DFT results

Within HSE03, In3Ga2Tl2P7 in R3m is found to have a calculated band gap of 0.6 eV. Within HSE06, SrAuSn in P6_3/mmc (on the lattice of BaAuSn) is found to have a calculated band gap of 0.0 eV. Cd4S3Te in R3m was studied in HISS+SOC, where its calculated band gap equals 0.7 eV. Within N12-SX, PdNiTe4 in P2/m (+6.75% shear strain between [001] and [010]) is found to have a calculated band gap of 0.0 eV. Within HSE06, Co2NiAl3 in C2/m (-3% biaxial strain in the (001) plane) is found to have a calculated band gap of 0.0 eV. Within HSE06, SrPbF6 in R-3m (on the lattice of SrGeF6) is found to have a calculated band gap of 5.4 eV. W2MoSiC4 in P3m1 was studied in HSE06, where its calculated band gap equals 0.0 eV. Within AM05, Ba2ScO3Cl in P4/nmm is found to have a calculated band gap of 3.6 eV. Within evGW0@r²SCAN, Rb2LiAlCl6 in Fm-3m is found to have a calculated band gap of 7.4 eV. Within DD-r²SCANH+SOC, RbKAgTiOF5 in Imm2 is found to have a calculated band gap of 7.2 eV. V4Co4SiGe3 in P-43m (at 16 GPa) was studied in r2SCAN, where its calculated band gap equals 0.9 eV. Within GW (G0W0@r²SCAN), gamma-InSe in R3m is found to have a calculated band gap of 1.4 eV. Experimentally, it has a band gap of 1.32 eV (rhombohedral, indirect). Zn6S2TeSe3 in P1 (+1.5% uniaxial strain along [001], other dimensions held) was studied in r2SCAN, where its calculated band gap equals 1.8 eV. Within LDA, Ti2HfMo2 in R-3m is found to have a calculated band gap of 0.0 eV. Within PBEsol, Y3SnC in Pm-3m (on the lattice of Y3PbC) is found to have a calculated band gap of 0.0 eV. Within PBEsol, K3Sc3SeS2Te3 in Cm is found to have a calculated band gap of 0.6 eV.